Simulation summary

- near-interface O vacancy in SiO$_2$/Si$_3$N$_4$, within a-SiO$_2$, 0.2 Å beyond interface 2, first shell of 2 Si: r2SCAN (remark: one site in one model; shallow levels aren't counted) q for E$_{VBM}$ ≤ E$_F$ ≤ E$_{CBM}$ in a-Si$_3$N$_4$ 0.00 e